Formula  Space group  System  Method  Remark  Result
H/Si(100)-(2×1) at 1 ML coverage (one H on each dimerized Si)  -  band of the O-C stretch of CH3 bonded to O (mixed with the Si-O stretch of O bonded to C and Si; 2 modes per cell) at the reacting site after the step Si-H* + SiPh(OMe)3 → Si-SiPh(OMe)2* + MeOH, 1.2 nm² cell  DFT (PBEsol)  not checked against measurements; the product may have lower forms; rough, from few k-points  infrared intensity (per cell, summed over both in-plane directions) 590 km/mol
amorphous In-Ga mixed oxide with a molar In-to-Ga ratio of 1:5  -  O atom (bonded to 1 In and 2 Ga at 1.82 to 2.13 Å), defect-free, quenched sample 6  LAK on r2SCAN geometries  such values missed their lab check; a learned potential made the glass  quadrupole coupling C_Q of ¹⁷O 5.13 MHz
ordered Hf0.5Zr0.5O2  Pc  C_O-Y_Hf associate, polar orthorhombic phase, Hf and Zr in alternate (001) planes, charge -1, on the O site with 2 Hf at 2.12 to 2.24 Å and 2 Zr at 2.15 to 2.26 Å  DFT (r2SCAN)  such values missed their lab check, which had only other elements  initial-state Zr 3d binding-energy shift from the perfect crystal (one atom 2.6 Å from the defect's centre) -1.03 eV; initial-state Zr 3d binding-energy shift from the perfect crystal (one atom 2.9 Å from the defect's centre) -0.51 eV; initial-state Zr 3d binding-energy shift from the perfect crystal (one atom 5.0 Å from the defect's centre) 0.45 eV
germanium-I  -  P_Ge-Vac_Ge associate, net spin 0 μB at charge -1 and 1 μB at charge -2  HISS  the spin is unsure; this method missed its lab check  transition level above valence band (-1/-2) 0.56 eV; transition level below conduction band (-1/-2) 0.50 eV
hydroxylated wurtzite ZnO(0001), with 5.6 bridging OH per nm²  -  surface O atom (bonded to H and Zn, and to Ga of the adsorbate; 0.6 Å above the adsorbate-free surface's top heavy atom) beside the adsorbed product of the step O-H* + Ga(NMe2)3 → O-Ga(NMe2)2* + HNMe2, coverage 0.92 per nm²  r2SCAN ΔSCF on r2SCAN+rVV10 geometries  its lab check passed, but had no case like this; the slab has an unscreened polarization field; the slab's own field lowers the top's lines by roughly 0.2 eV against the substrate's; the product may have lower forms  core-level O 1s binding energy (from the vacuum level of the adsorbate-free surface, calibrated to one measured line) 535.05 eV; core-level O 1s binding-energy shift (relative to the substrate's own line) 1.77 eV; initial-state part of the O 1s shift (relative to the substrate's own line) 0.57 eV
rutile TiO2  P42/mnm  Pd on Ti's site, net spin 1 μB at charge -1 and 2 μB at charge -2  hybrid DFT (HSE06)  a lower electronic state was found; depends on the cell's size; from an extrapolated curve; such barriers missed their lab check, and real ones can be far lower  classical capture barrier from the configuration-coordinate curves (electron capture at charge -1) 0.01 eV
an O vacancy near the interface of amorphous Al2O3 on SnO(001)  -  1.1 Å into the amorphous Al2O3 from interface 1, total charge 0, reaction: the O vacancy + H2 → 2 H on its cations  r2SCAN+rVV10  one path at one site in one model; only H's modes are counted; not checked against measurements  zero-point correction to the forward barrier (with hydrogen) -0.030 eV; zero-point correction to the forward barrier (with deuterium) -0.021 eV; zero-point correction to the reverse barrier (with hydrogen) -0.070 eV; zero-point correction to the reverse barrier (with deuterium) -0.049 eV; zero-point correction to the reaction energy (with hydrogen) 0.040 eV; zero-point correction to the reaction energy (with deuterium) 0.028 eV
Al3Pd2  P-3m1  unsupported nanowire of diameter 0.82 nm with its axis along [0001], made, 17 atoms per repeat, as Al10Pd7  DFT (r2SCAN)  this method missed its lab check on elements' work functions  work function 4.45 eV